Simulation summary

| compound | space group | system | method | remark | result |
|---|---|---|---|---|---|
| orthorhombic Hg₃TeSe₂ | Cmc2₁ | uniaxial strain ε = -3% along [001] | Stillinger-Weber (force field) | - | volume 29.5 Å³ per atom |
| trigonal SnSi₅ | P3̄m1 | - | DFT (PBEsol) | - | volume 21.8 Å³ per atom |
| Ta2WSiC4 | P3m1 | - | DFT (PBEsol) | - | density of states within about 0.2 eV of the Fermi level 0.485 states/eV per atom |
| orthorhombic ZrFeCo | Imma | - | DFT (PBEsol) | doubtful: it relaxed to a cell whose proportions differ from the given one's by over 8% | volume 13.5 Å³ per atom |
| orthorhombic Ta₇In | Cmmm | 3 GPa | r2SCAN meta-GGA | - | lattice constant a 6.592 Å; lattice constant b 13.05 Å; lattice constant c 3.381 Å; density 15.77 g/cm³; mean distance to the nearest neighbour 2.839 Å |
| tetragonal YbPd₂Pt | P4/mmm | - | r2SCAN+D3(BJ)-ATM | - | formation energy -0.76 eV per atom |
| tetragonal MnAu₉Cu₂ | P4/mmm | - | OFR2 | - | net magnetic moment 0.37 μB per atom |
| orthorhombic Mn₂Co₃Al | Cmmm | uniaxial strain ε = -1% along [001] | DFT (PBEsol) | - | computed band gap 0.00 eV |
| orthorhombic YAg | Cmcm | - | rev-vdW-DF2 | - | density of states within about 0.2 eV of the Fermi level 0.919 states/eV per atom; mean Fermi velocity 3.069 10⁵ m/s |
| tetragonal RuPt₆Ni | P4/mmm | - | SevenNet-0 (machine-learned potential) | - | volume 14.9 Å³ per atom |
| rhombohedral CaSiF₆ | R3̄ | uniaxial strain ε = +2% along [0001] | DFT (PBEsol) | - | median energy of the optical transitions 16.41 eV; uniaxial stress, positive in tension 0.706 GPa |
| Zr3AlS | Cmcm | - | r2SCAN meta-GGA | - | bulk modulus 123 GPa |